Calculations on Li4Cr3VO8 (P2/m) with r2SCAN+U shifted to the HSE06 gap yield an onset of direct absorption at 1 per μm of 4.01 eV, a calculated onset above band gap of 0.89 eV, an onset of direct absorption at 10 per μm of 5.04 eV, a direct absorption at 589 nm of 0.00 per μm and an efficiency of an ideal solar cell 0.5 μm thick by direct absorption of 0.3 %.
With r2SCAN shifted to the HSE06 gap, we obtain for bismuth oxyfluoride (#62) an onset of direct absorption at 1 per μm of 4.56 eV, a calculated onset above band gap of 0.17 eV, an onset of direct absorption at 10 per μm of 5.29 eV, a direct absorption at 589 nm of 0.00 per μm and an efficiency of an ideal solar cell 0.5 μm thick by direct absorption of 0.0 %.
Calculations on NaLa2BiO6 (P21/c) with r2SCAN shifted to the HSE06 gap yield an onset of direct absorption at 1 per μm of 4.12 eV, a calculated onset above band gap of 0.17 eV, an onset of direct absorption at 10 per μm of 4.26 eV, a direct absorption at 589 nm of 0.00 per μm and an efficiency of an ideal solar cell 0.5 μm thick by direct absorption of 0.0 %.
Calculations on C34H24N6O10Zn2 (#2) with r2SCAN+rVV10 shifted to the HSE06 gap yield an onset of direct absorption at 1 per μm of 3.62 eV, a calculated onset above band gap of 0.11 eV, an onset of direct absorption at 10 per μm of 3.86 eV, a direct absorption at 589 nm of 0.00 per μm and an efficiency of an ideal solar cell 0.5 μm thick by direct absorption of 0.6 %.
Calculations on B4PoO8 (#15) with r2SCAN shifted to the HSE06 gap yield an onset of direct absorption at 1 per μm of 5.61 eV, a calculated onset above band gap of 0.19 eV, an onset of direct absorption at 10 per μm of 5.91 eV, a direct absorption at 589 nm of 0.00 per μm and an efficiency of an ideal solar cell 0.5 μm thick by direct absorption of 0.0 %.
Calculations on TlSrSeCl (#160) with r2SCAN+rVV10 shifted to the HSE06 gap yield an onset of direct absorption at 1 per μm of 3.36 eV, a calculated onset above band gap of 0.20 eV, an onset of direct absorption at 10 per μm of 3.93 eV, a direct absorption at 589 nm of 0.00 per μm and an efficiency of an ideal solar cell 0.5 μm thick by direct absorption of 2.0 %.
With r2SCAN+U shifted to the HSE06 gap, we obtain for KNaVO3 (C2/c) an onset of direct absorption at 1 per μm of 3.33 eV, a calculated onset above band gap of 0.10 eV, an onset of direct absorption at 10 per μm of 4.40 eV, a direct absorption at 589 nm of 0.00 per μm and an efficiency of an ideal solar cell 0.5 μm thick by direct absorption of 1.4 %.
Calculations on K2TlGa3F12 (#166) with r2SCAN shifted to the HSE06 gap yield an onset of direct absorption at 1 per μm of 6.01 eV, a calculated onset above band gap of 0.16 eV, an onset of direct absorption at 10 per μm of 6.13 eV, a direct absorption at 589 nm of 0.00 per μm and an efficiency of an ideal solar cell 0.5 μm thick by direct absorption of 0.0 %.
Calculations on Na3WO4F (#62) with r2SCAN shifted to the HSE06 gap yield an onset of direct absorption at 1 per μm of 7.02 eV, a calculated onset above band gap of 0.66 eV, an onset of direct absorption at 10 per μm of 7.06 eV, a direct absorption at 589 nm of 0.00 per μm and an efficiency of an ideal solar cell 0.5 μm thick by direct absorption of 0.0 %.
Calculations on Rb2NpF7 (#15) with r2SCAN shifted to the HSE06 gap yield an onset of direct absorption at 1 per μm of 3.39 eV, a calculated onset above band gap of 0.07 eV, an onset of direct absorption at 10 per μm of 5.27 eV, a direct absorption at 589 nm of 0.00 per μm and an efficiency of an ideal solar cell 0.5 μm thick by direct absorption of 1.0 %.
With r2SCAN+rVV10 shifted to the HSE06 gap, we obtain for RbBaCl3 (R3c) an onset of direct absorption at 1 per μm of 6.55 eV, a calculated onset above band gap of 0.04 eV, an onset of direct absorption at 10 per μm of 7.30 eV, a direct absorption at 589 nm of 0.00 per μm and an efficiency of an ideal solar cell 0.5 μm thick by direct absorption of 0.0 %.
Calculations on Ba2NdAlO5 (#4) with r2SCAN shifted to the HSE06 gap (remark: 4f levels left out) yield an onset of direct absorption at 1 per μm of 5.57 eV, a calculated onset above band gap of 0.25 eV, an onset of direct absorption at 10 per μm of 6.01 eV, a direct absorption at 589 nm of 0.00 per μm and an efficiency of an ideal solar cell 0.5 μm thick by direct absorption of 0.0 %.
Calculations on InTiNbO6 (#163) with r2SCAN shifted to the HSE06 gap yield an onset of direct absorption at 1 per μm of 4.49 eV, a calculated onset above band gap of 0.43 eV, an onset of direct absorption at 10 per μm of 4.77 eV, a direct absorption at 589 nm of 0.00 per μm and an efficiency of an ideal solar cell 0.5 μm thick by direct absorption of 0.0 %.
With r2SCAN shifted to the HSE06 gap, we obtain for SrHg4F10 (#87) an onset of direct absorption at 1 per μm of 4.17 eV, a calculated onset above band gap of 0.68 eV, an onset of direct absorption at 10 per μm of 4.95 eV, a direct absorption at 589 nm of 0.00 per μm and an efficiency of an ideal solar cell 0.5 μm thick by direct absorption of 0.2 %.
With r2SCAN+U shifted to the HSE06 gap, we obtain for BaLa4Cr4TiO15 (#15) an onset of direct absorption at 1 per μm of 3.55 eV, a calculated onset above band gap of 0.13 eV, an onset of direct absorption at 10 per μm of 4.09 eV, a direct absorption at 589 nm of 0.00 per μm and an efficiency of an ideal solar cell 0.5 μm thick by direct absorption of 1.2 %.
With r2SCAN shifted to the HSE06 gap, we obtain for Li4Ho3YS8 (R-3m) (remark: 4f levels left out) an onset of direct absorption at 1 per μm of 3.89 eV, a calculated onset above band gap of 1.01 eV, an onset of direct absorption at 10 per μm of 3.95 eV, a direct absorption at 589 nm of 0.00 per μm and an efficiency of an ideal solar cell 0.5 μm thick by direct absorption of 0.1 %.